{"formula": "CoLi3NaTeO6", "sg": "C2", "xc": "r2SCAN+U", "average electron effective mass [mₑ]": 0.71}
{"formula": "rhombohedral Ni3C", "xc": "r²SCAN", "CIELAB lightness": 75, "a* (CIELAB colour)": 2, "CIELAB b*": 6, "CIE 1976 a,b chroma": 6}
{"formula": "LaTiP2O8", "sg": "C2", "xc": "r2SCAN+U", "number of electrons in occupied 5d states per La atom": 1.0, "DOS-weighted average of E − E_VBM over occupied La 5d states [eV]": -5.48, "number of electrons in occupied 4f states per La atom": 0.2, "DOS-weighted average of E − E_VBM over occupied La 4f states [eV]": -4.29, "number of electrons in occupied 3d states per Ti atom": 2.1, "DOS-weighted average of E − E_VBM over occupied Ti 3d states [eV]": -3.07}
{"formula": "lithium uranium oxide (LiU3O8)", "sg": "Amm2", "xc": "r2SCAN+U shifted to the HSE06 gap", "direct absorption edge (α = 1 μm⁻¹) [eV]": 3.67, "calculated blueshift of the absorption onset from the bandgap [eV]": 0.22, "direct absorption edge (α = 10 μm⁻¹) [eV]": 4.53, "direct optical absorption coefficient α at λ = 589 nm [per μm]": 0.00, "ideal solar conversion efficiency of a 0.5 micron thick PV cell without phonon-assisted absorption [%]": 0.8}
{"formula": "PaTaO5", "sg": "C2/c", "xc": "r2SCAN shifted to the HSE06 gap", "direct absorption edge (α = 1 μm⁻¹) [eV]": 4.77, "calculated blueshift of the absorption onset from the bandgap [eV]": 0.34, "direct absorption edge (α = 10 μm⁻¹) [eV]": 5.04, "direct optical absorption coefficient α at λ = 589 nm [per μm]": 0.00, "ideal solar conversion efficiency of a 0.5 micron thick PV cell without phonon-assisted absorption [%]": 0.0}
{"formula": "lanthanum tungsten oxide (La2WO6)", "sg": "Pbca", "xc": "r²SCAN", "average net Bader charge per La atom [e]": 2.19, "average net Bader charge per W atom [e]": 3.09, "average net Bader charge per O atom [e]": -1.25}
{"formula": "yttrium nickel gallium silicide (Y2Ni3GaSi4)", "sg": "P-4m2", "xc": "r²SCAN", "shear modulus μ [GPa]": 68.2, "tensile modulus [GPa]": 176, "Poisson's ratio": 0.29, "ρ [g/cm^3]": 5.86, "modulus of hydrostatic compression [GPa]": 138, "Ranganathan–Ostoja-Starzewski anisotropy index": 0.36}
{"formula": "TiW2Si6", "sg": "C222", "xc": "r²SCAN", "Bader volume averaged over Ti sites [Å3]": 9.2, "Bader volume averaged over W sites [Å3]": 15.4, "Bader volume averaged over Si sites [Å3]": 13.6}